First-principles data

Compound & Method & Remark & Hole barrier from the lower sheet into the upper [eV] \\
\hline
monolayer WTe$_2$ stacked on monolayer MoSe$_2$ & r²SCAN+rVV10 with HSE06 band edges & this method failed a lab check: barrier for holes & -0.826 \\
HfS2 on WSTe & r²SCAN+rVV10 with HSE06 band edges & unreliable, as it has next to no gap; this method failed a lab check: barrier for holes & 1.690 \\
monolayer ZrSe$_2$ stacked on monolayer ZrS$_2$ & r²SCAN+rVV10 with HSE06 band edges & this method failed a lab check: barrier for holes & -0.988 \\
monolayer MoSTe stacked on monolayer W$_{0.75}$Mo$_{0.25}$Se$_2$ & r²SCAN+rVV10 with HSE06 band edges & this method failed a lab check: barrier for holes & -0.520 \\
monolayer MoTe$_2$ stacked on monolayer arsenene & r²SCAN+rVV10 with HSE06 band edges & this method failed a lab check: barrier for holes & -0.579 \\
monolayer arsenene stacked on monolayer MgAl$_2$Se$_4$ & r²SCAN+rVV10 with HSE06 band edges & this method failed a lab check: barrier for holes & 0.319 \\
monolayer MoSSe stacked on monolayer PtSeTe & r²SCAN+rVV10 with HSE06 band edges & this method failed a lab check: barrier for holes & 0.711 \\
monolayer CdI$_2$ stacked on monolayer Bi$_2$Te$_2$S & r²SCAN+rVV10 with HSE06 band edges & this method failed a lab check: barrier for holes & 1.024 \\
monolayer BiOBr stacked on monolayer SnSe$_2$ & r²SCAN+rVV10 with HSE06 band edges & this method failed a lab check: barrier for holes & 1.429 \\
GaSe on GeBi2Te4 & r²SCAN+rVV10 with HSE06 band edges & this method failed a lab check: barrier for holes & 0.989 \\
monolayer PtSTe stacked on monolayer PtS$_2$ & r²SCAN+rVV10 with HSE06 band edges & this method failed a lab check: barrier for holes & -1.650 \\
HfSeS on MoTeSe & r²SCAN+rVV10 with HSE06 band edges & this method failed a lab check: barrier for holes & 0.348 \\
monolayer MoSi$_2$N$_4$ stacked on monolayer MoSTe & r²SCAN+rVV10 with HSE06 band edges & this method failed a lab check: barrier for holes & 1.288 \\
GeH on SnS & r²SCAN+rVV10 with HSE06 band edges & this method failed a lab check: barrier for holes & 0.052 \\
HgI2 on In2Se3-oct & r²SCAN+rVV10 with HSE06 band edges & this method failed a lab check: barrier for holes & -0.405 \\
monolayer MoO$_3$ stacked on monolayer GaSe & r²SCAN+rVV10 with HSE06 band edges & unreliable, as it has next to no gap; this method failed a lab check: barrier for holes & 2.371 \\